Calculated properties

Q: What does HSE06 hybrid DFT give for the (110) face of Ba<sub>4</sub>SbBr<sub>5</sub> (C2/m) (9.5 Å film)?
A: The calculated minimum vertical band gap is 2.304 eV.

Task: estimate the HSE06 hybrid DFT result for the (0001) face of MnFe<sub>2</sub>Ni<sub>2</sub> (R-3m) (4.0 Å film) (remark: doubtful: the cells may be in different spin or electronic states, so their differences needn't come from the stated change).
Answer: electronic DOS in a window of about ±0.2 eV centered on the Fermi energy 0.322 states/eV per atom and spin polarisation of the electronic states near the Fermi level -0.24 %

Q: What does HISS+SOC give for the (11-20) surface of RbZnP (P-6m2) (12.2 Å film)?
A: The conduction band minimum below the vacuum level is 1.79 eV.

Task: estimate the r2SCAN meta-GGA result for K2PbSnGeSe4 (Cm).
Answer: electron band mass 0.35 m_0

Q: What does GGA-PBEsol give for Rb<sub>2</sub>KNaPb<sub>4</sub>Sb<sub>4</sub> (Cm)?
A: The E<sub>mix</sub> (ref. RbKPb<sub>2</sub>Sb<sub>2</sub> and RbNaPb<sub>2</sub>Sb<sub>2</sub>, both P3m1) is 3.378 meV atom⁻¹.

Q: What does HSE06 hybrid DFT give for Mg<sub>14</sub>YSc (P4/mmm)?
A: The electronic DOS in a window of about ±0.4 eV centered on the Fermi energy is 0.421 states/eV per atom.

Q: What does HSE06 hybrid DFT give for a neutral vacant selenium site (Va_Se) in Cd4 S1 Se1 Te2 (P-4m2, no. 115) (32-atom cell, from the pure elements) (remark: doubtful: it includes the strain energy of another functional's geometry)?
A: The energy of formation is 2.87 eV.

Q: What does PET-MAD-S 1.6 (machine-learned potential) give for niobium-site antimony in A15 Nb<sub>3</sub>Ir (1 in 24)?
A: The substitution energy is 0.24 eV.

Q: What does optB88-vdW give for copper-site zinc in TaCuAl<sub>6</sub> (P4/mmm) (1 in 4)?
A: The electronic DOS in a window of about ±0.4 eV centered on the Fermi energy is 0.490 states/eV per atom.

Task: estimate the RPA@r2SCAN result for Hf2NbB6 (P6/mmm).
Answer: E<sub>f</sub> -0.92 eV atom⁻¹

Task: estimate the HSE06 hybrid DFT result for Co2Al3 (I4/mmm).
Answer: electronic DOS in a window of about ±0.4 eV centered on the Fermi energy 0.214 states/eV per atom, spin polarisation of the electronic states near the Fermi level 19.40 % and max. atomic spin moment m<sub>s</sub> 0.995 Bohr magnetons

Q: What does GGA-PBEsol give for cobalt-site gold in CoNiCuSi (F-43m) (1 in 8)?
A: The unit-cell edge length a is 5.578 Å, the average distance from the dopant site to its 8 nearest neighbors is 2.524 Å and the ΔV/V (per-atom volumes) is 2.811 %.

Q: What does GGA-PBEsol give for Cu substituting for Mg in Ca2MgZn3 (P63/mmc) (1 in 6)?
A: The substitution energy is 0.02 eV.

Q: What does PBEsol+D3(BJ) give for a neutral antimony antisite on the aluminum site (next to 1 P and 3 Sb) in Al<sub>5</sub>P<sub>2</sub>Sb<sub>3</sub> (Imm2) (30-atom cell, from the pure elements) (remark: doubtful: it includes the strain energy of another functional's geometry)?
A: The energy of formation is 1.82 eV.

Task: estimate the r2SCAN meta-GGA result for Sr<sub>4</sub>Sb<sub>2</sub>N (I4/mmm).
Answer: volume per atom 31.4 Å^3/atom

Q: What does GGA-PBEsol give for PtNi<sub>3</sub> (R-3m)?
A: The volume per atom is 11.7 Å^3/atom.

Task: estimate the r2SCAN+rVV10 result for Sb substituting for Ge (site 2 of 2) in Ge2Bi2Te5 (R3m) (1 in 8).
Answer: unit-cell edge length a 4.279 Å, unit cell dimension c 54.43 Å, average distance from the dopant site to its 3 nearest neighbors 2.949 Å and ΔV/V (per-atom volumes) 0.992 %

Task: estimate the rVV10 result for digallium pentatelluride (Cmc2<sub>1</sub>).
Answer: lowest ω<sub>opt</sub>(Γ) (< 0 if imaginary) 18.15 cm-1

Task: estimate the r2SCAN meta-GGA result for the (010) face of ScAgTe<sub>2</sub>O<sub>8</sub> (Cmmm) (10.7 Å film).
Answer: mean nearest-neighbour (NN) spacing 1.976 Å, film thickness measured between the outermost atomic centers 9.772 Å and shortest nearest-neighbor distance 1.859 Å

Task: estimate the DFT-LDA result for the (001) face of MgCo<sub>4</sub>Sn<sub>6</sub> (I-42m) (9.3 Å film).
Answer: electronic DOS in a window of about ±0.2 eV centered on the Fermi energy 0.542 states/eV per atom

Q: What does HSE06 hybrid DFT give for a 2D slab of WMoTe<sub>4</sub> (Cmm2) (3 layers)?
A: The calculated VBM–CBM gap is 1.45 eV.

Q: What does LDA+U give for a neutral B interstitial in Pt7Ni (Fm-3m) (32-atom cell) (remark: doubtful: the cells may be in different spin or electronic states, so their differences needn't come from the stated change)?
A: The electronic DOS in a window of about ±0.4 eV centered on the Fermi energy is 0.999 states/eV per atom, the spin polarisation of the electronic states near the Fermi level is -7.36 %, the M<sub>tot</sub> per cell is 5.288 Bohr magnetons and the max. atomic spin moment m<sub>s</sub> is 1.326 Bohr magnetons.

Q: What does r2SCAN meta-GGA give for indium-site tin (site 2 of 3) in LaCu<sub>6</sub>In<sub>6</sub> (C2/m) (1 in 12)?
A: The substitution energy is 0.31 eV.

Task: estimate the r2SCAN+D3(BJ)-ATM result for niobium-site bismuth in Sc<sub>3</sub>NbO (R-3m) (1 in 7).
Answer: electronic DOS in a window of about ±0.4 eV centered on the Fermi energy 0.811 states/eV per atom